{"compound": "TmGaO3", "space_group": "P63cm", "method": "DD-RSH-CAM", "remark": "4f levels left out", "computed DD-RSH-CAM direct–fundamental gap difference Eg,dir − Eg [eV]": 0.10}
{"compound": "RuC4O4", "space_group": "Ibam", "method": "DD-RSH-CAM with spin-orbit coupling", "computed DD-RSH-CAM direct–fundamental gap difference Eg,dir − Eg [eV]": 0.04}
{"compound": "lithium niobite (LiNbO₂)", "method": "DD-RSH-CAM with spin-orbit coupling", "computed DD-RSH-CAM direct–fundamental gap difference Eg,dir − Eg [eV]": 0.00}
{"compound": "BiGaO3", "space_group": "Pcca", "method": "DD-RSH-CAM with spin-orbit coupling", "computed DD-RSH-CAM direct–fundamental gap difference Eg,dir − Eg [eV]": 0.02}